crystal, symmetry, expt., method, remark, E_form [eV/atom]
NbCo4Ge3, I4/mmm, -, PET-OMat-S (machine-learned potential), -, -0.13
C12H16Cl2AgN4O2, P-1, -, optPBE-vdW, doubtful: it includes the strain energy of another functional's geometry, -0.21
TiFeNiZn, F-43m, -, r2SCAN, -, -0.19
Ti3Pd2PtGe2Si, Amm2, -, r2SCAN, -, -0.82
Sc4In2GaN7, I4mm, -, r2SCAN, -, -1.23
LaRuSn, P4/nmm, -, optB88-vdW, doubtful: it includes the strain energy of another functional's geometry, -0.49
HfTiMoPd, P4mm, -, SCAN, -, -0.50
FeCu12In3, P4/mmm, -, HSE06, doubtful: it includes the strain energy of another functional's geometry, 0.02
MgHg7O8, Cm, -, r2SCAN, -, -0.58
W2Ru7Co, P3m1, -, OFR2, doubtful: it includes the strain energy of another functional's geometry, 0.09
Zr2NbSb, P4/mmm, -, PBEsol, -, -0.43
Sn2GeSi, R-3m, -, r2SCAN, -, 0.15
RbLi2BrCl2, Immm, -, r2SCAN, -, -2.06
TiNb3Ga4, Pmm2, -, PET-OMat-S (machine-learned potential), -, -0.35
RbFeO6I, P312, -, r2SCAN, doubtful: two programs disagree under PBEsol, -1.10
SnPb5S6, P2/m, -, PET-OMat-S (machine-learned potential), -, -0.53
Hf3Ta2C3N2, I4/mmm, -, SevenNet-0 (machine-learned potential), -, -1.20
HfZrNb2Ga2, P4/nmm, -, rMS-RPBEl, doubtful: it includes the strain energy of another functional's geometry, -0.46
V5Mn3, P4/mmm, -, PET-OMat-S (machine-learned potential), -, -0.26
rhenium(VI) oxytetrafluoride, C2/c, -, rev-vdW-DF2, doubtful: it includes the strain energy of another functional's geometry, -2.04
ZnSn3O4, I4mm, -, rVV10, -, -1.36
epsilon-indium monoselenide, -, InSe (phase not stated): formation enthalpy = -28 kcal/mol (298 K), r2SCAN+SOC, doubtful: it includes the strain energy of another functional's geometry, -0.68
Y2Sn3, Cmcm, -, AM05, doubtful: it includes the strain energy of another functional's geometry, -0.53
Cu2HgSnSSe3, Aem2, -, PET-OMat-S (machine-learned potential), -, -0.25